a collision-limit estimate on r2SCAN-D4//PBE0-D3(BJ) gives the gas-phase reaction BH3(SMe2) → BH3 + Me2S (remark: not checked against measurements) an upper-bound log10 k(p→∞) at 200 °C, with k in s⁻¹ of 3.8, an upper-bound log10 k(p→∞) at 300 °C, with k in s⁻¹ of 6.1 and an upper-bound log10 k(p→∞) at 400 °C, with k in s⁻¹ of 7.7.
a collision-limit estimate on ωB97M(2)//PBE0-D3(BJ) gives the gas-phase reaction GeCl(NH2)3 → Ge(NH2)3 + Cl (remark: not checked against measurements) an upper-bound log10 k(p→∞) at 200 °C, with k in s⁻¹ of -29.2, an upper-bound log10 k(p→∞) at 300 °C, with k in s⁻¹ of -21.2 and an upper-bound log10 k(p→∞) at 400 °C, with k in s⁻¹ of -15.5.
a collision-limit estimate on r2SCAN-D4//PBE0-D3(BJ) predicts that the gas-phase reaction CrF → Cr + F (remark: not checked against measurements) has an upper-bound log10 k(p→∞) at 200 °C, with k in s⁻¹ of -38.4, an upper-bound log10 k(p→∞) at 300 °C, with k in s⁻¹ of -29.1 and an upper-bound log10 k(p→∞) at 400 °C, with k in s⁻¹ of -22.6.
a collision-limit estimate on PBE0-D3(BJ) predicts that the gas-phase reaction Fe(C6H6)(dmbd) → Fe(C6H6) + dmbd (dmbd: 2,3-dimethylbutadiene) (remark: not checked against measurements; the functionals disagree widely) has an upper-bound log10 k(p→∞) at 200 °C, with k in s⁻¹ of -3.5, an upper-bound log10 k(p→∞) at 300 °C, with k in s⁻¹ of 0.5 and an upper-bound log10 k(p→∞) at 400 °C, with k in s⁻¹ of 3.4.
a collision-limit estimate on r2SCAN-D4//PBE0-D3(BJ) gives the gas-phase reaction Cr(guan)3 → Cr(guan)2 + guan (guan: N,N'-diisopropyl-2-dimethylamidoguanidinato) (remark: not checked against measurements) an upper-bound log10 k(p→∞) at 200 °C, with k in s⁻¹ of -5.7, an upper-bound log10 k(p→∞) at 300 °C, with k in s⁻¹ of -0.8 and an upper-bound log10 k(p→∞) at 400 °C, with k in s⁻¹ of 2.6.
a collision-limit estimate on r2SCAN-D4//PBE0-D3(BJ) predicts that the gas-phase reaction Mg(iBu)2 → Mg(iBu) + iBu (remark: not checked against measurements) has an upper-bound log10 k(p→∞) at 200 °C, with k in s⁻¹ of -4.1, an upper-bound log10 k(p→∞) at 300 °C, with k in s⁻¹ of 0.1 and an upper-bound log10 k(p→∞) at 400 °C, with k in s⁻¹ of 3.2.
a collision-limit estimate on CCSD(T)//PBE0-D3(BJ) predicts that the gas-phase reaction ZnMe(dmp) → ZnMe + dmp (dmp: 3-dimethylaminopropyl) (remark: not checked against measurements) has an upper-bound log10 k(p→∞) at 200 °C, with k in s⁻¹ of -19.1, an upper-bound log10 k(p→∞) at 300 °C, with k in s⁻¹ of -12.3 and an upper-bound log10 k(p→∞) at 400 °C, with k in s⁻¹ of -7.5.
a collision-limit estimate on PBE0-D3(BJ) predicts that the gas-phase reaction Ta(NMe2)2 → Ta(NMe2) + NMe2 (remark: not checked against measurements) has an upper-bound log10 k(p→∞) at 200 °C, with k in s⁻¹ of -23.1, an upper-bound log10 k(p→∞) at 300 °C, with k in s⁻¹ of -15.6 and an upper-bound log10 k(p→∞) at 400 °C, with k in s⁻¹ of -10.4.
a collision-limit estimate on CCSD(T)//PBE0-D3(BJ) predicts that the gas-phase reaction LaCp2Ph → LaCp2 + Ph (remark: not checked against measurements; a large T1 diagnostic) has an upper-bound log10 k(p→∞) at 200 °C, with k in s⁻¹ of -18.8, an upper-bound log10 k(p→∞) at 300 °C, with k in s⁻¹ of -12.3 and an upper-bound log10 k(p→∞) at 400 °C, with k in s⁻¹ of -7.7.
a collision-limit estimate on ωB97M-V//PBE0-D3(BJ) gives the gas-phase reaction CuCl(thf) → CuCl + THF (thf: tetrahydrofuran) (remark: not checked against measurements; unsure, as CCSD(T) disagrees) an upper-bound log10 k(p→∞) at 200 °C, with k in s⁻¹ of 2.8, an upper-bound log10 k(p→∞) at 300 °C, with k in s⁻¹ of 5.3 and an upper-bound log10 k(p→∞) at 400 °C, with k in s⁻¹ of 7.1.
a collision-limit estimate on PBE0-D3(BJ) predicts that the gas-phase reaction SiF4(NH2Me) → SiF4 + MeNH2 (remark: not checked against measurements; at the collision or kT/h limit) has an upper-bound log10 k(p→∞) at 300 °C, with k in s⁻¹ of 13.1.
a collision-limit estimate on ωB97M-V//PBE0-D3(BJ) gives the gas-phase reaction GeH3(CF3) → GeH3 + CF3 (remark: not checked against measurements) an upper-bound log10 k(p→∞) at 200 °C, with k in s⁻¹ of -16.8, an upper-bound log10 k(p→∞) at 300 °C, with k in s⁻¹ of -10.7 and an upper-bound log10 k(p→∞) at 400 °C, with k in s⁻¹ of -6.4.